Computed values

According to RPBE, a (0001) slab of Ca$_4$N$_2$F in R$\bar{3}$m has an adsorption energy of N by RPBE of 0.98 eV.
According to RPBE, a (101) slab of MnP-type zirconium monotelluride has an adsorption energy of N by RPBE of -1.73 eV.